{"compound": "Eu3Cu3Bi4", "space_group": "I-43d", "method": "PBE+U", "calculated E_CBM − E_VBM over the mesh k-points only (may exceed the true Eg, taken as 0 if below 0.1 eV) [eV]": 0.00}